Computed values

As measured, SnS (Pnma) has an ionisation energy of 4.71 eV (single crystal, 300 K, XPS). With DFT-HSE06, we obtain for tin monosulfide (001) (space group P2_12_12_1, orthorhombic) (13.9 Å film) (remark: doubtful: the cells may differ in a second way, such as a distortion that only some of them made, so their differences needn't come from the stated change) an IP of 4.93 eV.
With vdW-DF2, we obtain for Zn5S4Se (100) (space group I-4m2, tetragonal) (7.7 Å film) an IP of 6.19 eV.
With DFT-PBEsol, we obtain for a sheet of LuH2Br an IP of 4.40 eV.
With WC, we obtain for Mg2Cd2HgTe5 (100) (space group Imm2, orthorhombic) (4.6 Å film) an IP of 5.56 eV.
With DFT-HSE06, we obtain for the (010) surface of CsGaCl3 (space group P-1) (6.6 Å film) an IP of 6.50 eV.
Calculations on HgZn2S3 (11-20) (space group R3m, rhombohedral) (7.8 Å film) with DFT-PBEsol yield an IP of 5.98 eV.
Calculations on CuBi3O6 (110) (space group P2/m, monoclinic) (6.3 Å film) with DFT-r2SCAN yield an IP of 5.33 eV.
Calculations on Sc2InN3 (100) (space group P4/nmm, tetragonal) (9.6 Å film) with DFT-r2SCAN yield an IP of 3.61 eV.
Calculations on S substituting for Br in a sheet of RhTeBr (1 in 12) with DFT-HSE06 yield an IP of 6.01 eV.
With r2SCAN+D3(BJ), we obtain for MgCd2ZnSe4 (11-20) (space group P3m1, trigonal) (8.4 Å film) an IP of 6.21 eV.
With DFT-HSE06, we obtain for an As_P center in a sheet of NaAlP2Se6 (7.14% As) an IP of 6.78 eV.
Calculations on RbGdO2 (11-20) (space group R-3m, rhombohedral) (5.3 Å film) with PBEsol+SOC yield an IP of 2.85 eV.
Calculations on a sheet of Mo5S6Se4 (space group Cm) (1 layer) with rVV10 yield an IP of 5.78 eV.
Calculations on a sheet of LiH2N (space group C2/c) (3 layers) with DFT (LDA) yield an IP of 4.49 eV.
With DFT-r2SCAN, we obtain for TlGaO2 (010) (space group Ima2, orthorhombic) (12.0 Å film) an IP of 5.09 eV.
With DFT-PBEsol, we obtain for a (11-20) film of Y2PtAs2 (about 8 Å thick (on the ordered crystal's own axes), with Pd for the outermost Pt) an IP of 3.77 eV.
Calculations on Ge6SiC (11-20) (space group R3m, rhombohedral) (9.5 Å film) with DFT-r2SCAN yield an IP of 4.75 eV.
With DFT-r2SCAN, we obtain for WTiO4 (100) (space group P2_12_12, orthorhombic) (9.3 Å film) an IP of 5.50 eV.
Calculations on BeZnS2 (110) (space group Pmn2_1, orthorhombic) (9.7 Å film) with TASK yield an IP of 5.77 eV.
Calculations on calcium hafnate (10-11) (space group R-3, rhombohedral) (9.1 Å film) with r2SCAN+D3(BJ) yield an IP of 5.35 eV.
Calculations on Rb4Au2O (010) (space group C2/m, monoclinic) (4.3 Å film) with DFT-r2SCAN yield an IP of 2.33 eV.
With BEEF-vdW, we obtain for the (010) surface of Ag2HgSnS3Te (space group Cm) (4.1 Å film) an IP of 5.99 eV.
Calculations on FrCrSe2 (11-20) (space group R3m, rhombohedral) (7.7 Å film) with DFT-r2SCAN yield an IP of 2.45 eV.
With DFT-HSE06, we obtain for PbFCl-type BaFCl (100) (8.7 Å film) an IP of 7.19 eV.
Calculations on BaSiTe3 (010) (space group P-1, triclinic) (7.7 Å film) with DFT-r2SCAN yield an IP of 5.28 eV.
Calculations on Na3GaI4 (100) (space group I4/mmm, tetragonal) (12.8 Å film) with DFT-PBEsol yield an IP of 4.76 eV.
Calculations on a (010) film of Ca2VO4 (about 14 Å thick (on the ordered crystal's own axes), with Sr for the outermost Ca) with HSE12s yield an IP of 4.19 eV.
With DFT-r2SCAN, we obtain for Bi substituting for Se in a sheet of Sn2S3Se (1 in 6) (remark: doubtful) an IP of 6.21 eV.
Calculations on InSnI3 (110) (space group C2/m, monoclinic) (4.3 Å film) with DFT-PBEsol yield an IP of 5.63 eV.
With DFT-r2SCAN, we obtain for AgZnAsO4 (100) (space group I-4, tetragonal) (7.5 Å film) an IP of 6.83 eV.
With DFT-PBEsol, we obtain for MgPdF6 (10-10) (space group R-3, rhombohedral) (4.3 Å film) an IP of 8.46 eV.
With DFT-PBEsol, we obtain for MgTl2SiTe4 (100) (space group I-42m, tetragonal) (8.3 Å film) an IP of 5.40 eV.